Computed values

| Formula | Case | Functional | Remark | Result |
|---|---|---|---|---|
| amorphous TiO2 with 4.1 OH per nm² plus the O-MoCl4* groups left by O-H* + MoCl5 → O-MoCl4* + HCl | H2 adsorbed, 1.46 nm² of surface per supercell | optB88-vdW//r²SCAN+rVV10 | not checked against measurements; one patch of a glass that a learned potential made | molecular ΔE_ads (negative for binding) -0.11 eV |
| bare TiN(100) surface | reaction Ru(dmbd)(CO)3 → Ru(dmbd)(CO)2* + CO* (Ru(dmbd)(CO)3 = tricarbonyl(2,3-dimethylbutadiene)ruthenium) at a full inhibitor layer of ethanol (bound by EtOH → C2H5O* + ½ H2; 6.7 per nm²), less one molecule per cell,, 1.78 nm² of surface per supercell | rev-vdW-DF2//r²SCAN+rVV10 | not checked against measurements | transition-state energy relative to the separated reactants 1.63 eV; change in transition-state energy on inhibition, inhibited minus uninhibited, most favourable site on each surface 2.19 eV; final-state energy with products adsorbed, relative to reactants at infinite separation 0.46 eV |